PbPd5Sn (P4/mmm) was studied in TASK, where its D(E) averaged from about 0.2 eV below to about 0.2 eV above EF equals 0.238 states/eV per atom.

α-carbon tetrafluoride (at 8 GPa) was studied in PBEsol+D3(BJ), where its calculated Eg (direct) equals 10.35 eV.

Within DD-PBE0, Al2GaInN4 (C2/m) is found to have a calculated band-gap energy of 3.35 eV.

BaCaO2 (P4/mmm) was studied in DFT (LDA), where its V/N equals 17.1 Å³/atom.